Computed values

Formula; Space group; Case; Method; Remark; Result
dissociative electron attachment to gas-phase FeI(CO)₄ yielding I⁻ and Fe(CO)₄; -; -; r2SCAN-D4//ωB97X-D3(BJ); "not checked against measurements; a ground state's spin is unsure"; minimum energy thermochemically required for the reaction at 0 K -0.82 eV
gas-phase fragmentation of PO₂F⁺ to F⁺ and neutral PO₂; -; -; ωB97M-V//ωB97X-D3(BJ); not checked against measurements; ΔE of dissociation at 0 K 9.86 eV
the gas-phase reaction Ru(dmpd)2 → Ru(CH3C(CH2)CHC(CH2)CH2) + Hdmpd; -; Hdmpd: 2,4-dimethyl-1,3-pentadiene, dmpd: 2,4-dimethylpentadienyl; RPBE//PBE0-D3(BJ); "the same calculation in ωB97M-V missed its lab check on main-group barriers; the saddle lies below the separated products"; enthalpy of activation at 298 K for a single step 236.8 kJ/mol
β-ZrF₄(100) slab with one ZrF₄ unit added; -; reaction ZrCl* + F* + SiCl4(g) → ZrCl2* + SiFCl3(g) at the added Zr atom (originally bonded to 6 F), surface area of 1.54 nm² per cell; r2SCAN+rVV10; not checked against measurements; ΔE_uptake of the ligand -0.26 eV
vitreous GeO₂; -; reaction Ge-O + H2 → Ge-H + H-O of one molecule with one Ge-O bond, representative scissile bond of 1.74 Å, attacked Ge center 4-fold coordinated by O, departing O 2-fold by Ge with a bond angle of 126°; r2SCAN on r2SCAN+rVV10 geometries; "the same calculation in r2SCAN+rVV10 missed its lab check on reaction energies; a learned potential made the glass; reducing the cations instead may be far more favourable"; ΔE_rxn (vs. free molecule + empty glass, negative = favourable) 0.37 eV
alpha-quartz SiO2; P3221; C on Si's site next to interstitial H, charge 0, spin 1/2, about C1 symmetry; r2SCAN on HSE06 geometries; this charge is never the stable one; "sum of C atomic spin populations 0.68 electrons; sum of H atomic spin populations 0.01 electrons; sum of O atomic spin populations 0.29 electrons; sum of Si atomic spin populations 0.02 electrons"
Zr(NMe2)4 adsorbed on hydroxylated monoclinic HfO2(-111), with 2.3 terminal OH and 2.3 bridging OH per nm²; -; associative (non-dissociative) adsorption at 0.76 nm⁻²; r2SCAN+rVV10; at best metastable, as a reacted form is lower in r2SCAN+rVV10; "Q_Bader(adsorbate), net 0.11 e; adsorbate-induced shift of the vacuum level -0.70 eV"
interstitial hydrogen in an amorphous Ta₂O₅ stack between TiN(001) electrodes; -; d = 1.1 Å from the electrode's outermost plane, interface 1, 8.6×10¹³ cm^-2; DFT-PBEsol; "one site in one model; not checked against measurements"; defect formation energy for electrons exchanged with the electrode Fermi level, with respect to H₂ molecules 0.18 eV